First-principles data

BEEF-vdW predicts that GaAlAg<sub>2</sub>SSe<sub>3</sub> in P1, #1 (remark: doubtful: it includes the strain energy of another functional's geometry) has a mixing energy relative to Ag<sub>2</sub>Al<sub>2</sub>SSe<sub>3</sub> and Ag<sub>2</sub>Ga<sub>2</sub>SSe<sub>3</sub> in the C2 structure of 1.614 meV atom⁻¹.